Computed values

Task: estimate the DFT (PBEsol) result for ordered Cd₀.₂₅Zn₀.₇₅Se₀.₂₅Te₀.₇₅ (space group R3m) (pressurized to 4 GPa).
Answer: V/N 26.1 Å^3/atom

Task: estimate the PET-MAD-S 1.6+D3(BJ) (machine-learned potential) result for ordered Sn₀.₅Ge₀.₅ (space group Imm2) (applied [010]–[100] shear of +1.12%).
Answer: E_strained − E_unstrained 0.180 meV/atom and shear stress τ 0.220 GPa

Q: What does hybrid DFT (HSE06) give for Cu₃V (space group I4/mmm) (at the lattice parameters of VNi₃)?
A: The magnetic moment per atom is 0.61 μB/atom.

Q: What does hybrid DFT (HSE06) give for PtCs₂Cl₂Br₂ (space group Pmm2) ((001)-plane biaxial strain: -1%)?
A: The V/N is 40.5 Å^3/atom.

Q: What does LAK give for Ga₆P₂As₃Sb (space group P4̄m2) ((001)-plane biaxial strain: +2%)?
A: The computed E_g^dir is 1.155 eV.

Q: What does optB88-vdW give for MnIr3 (space group P2/m) (remark: doubtful: it includes the strain energy of another functional's geometry)?
A: The E_form is -0.12 eV atom⁻¹.

Task: estimate the PET-MAD-S 1.6 (machine-learned potential) result for ZrHfCN (space group P6̄m2).
Answer: bulk elastic modulus 218 GPa

Task: estimate the DFT (PBEsol) result for wurtzite CdS (space group P63mc) (+1% uniaxial strain along [11-20]).
Answer: E_strained − E_unstrained 0.311 meV/atom and σ_uniaxial (tensile > 0) 0.490 GPa

Task: estimate the DFT (LDA) result for FeGa2Te4 (space group P-42m) (remark: not the ground state).
Answer: V/N 28.7 Å^3/atom

Task: estimate the DFT (PBEsol) result for Ru3Zr2Si (space group P-3m1).
Answer: V/N 15.4 Å^3/atom

Q: What does N12 give for Cu₂AuNi (space group R3m)?
A: The magnetic moment per atom is 0.00 μB/atom.

Q: What does SevenNet-l3i5 (machine-learned potential) give for IrNb₅ (space group Cmmm)?
A: The bulk elastic modulus is 203 GPa.

Task: estimate the DFT (r2SCAN) result for SnIn₄O₈ (space group C2/m).
Answer: ε_s 10.3

Task: estimate the DFT (r2SCAN) result for NiAl4Pb (space group P4/mmm) (remark: without LO-TO splitting).
Answer: ω_max(Γ) 333 1/cm

Q: What does DFT (r2SCAN) give for SnCa₃Te₄ (space group Pm3̄m)?
A: The E_form is -1.49 eV atom⁻¹.

Task: estimate the SevenNet-0 (machine-learned potential) result for InZn₂Ti₃ (space group P4/mmm).
Answer: V/N 16.9 Å^3/atom